Calculated properties

We ran PBEsol ΔSCF on r²SCAN+rVV10 geometries on a surface Cu atom (bonded to 9 Cu, and to Ge of the adsorbate; level with the adsorbate-free surface's top heavy atom; one of 2 alike) beside reacted GeH4 (split into GeH3 (on Cu) and H (on Cu)) on bare Cu(111) surface (surface concentration Γ = 1.14 nm⁻²) (remark: its lab check passed, but had no case like this; other products may be lower) and found that its core-level Cu 2p3/2 binding energy (from the Fermi level, calibrated to one measured line) is 932.71 eV and its core-level Cu 2p3/2 binding-energy shift (relative to the substrate's own line) is -0.10 eV.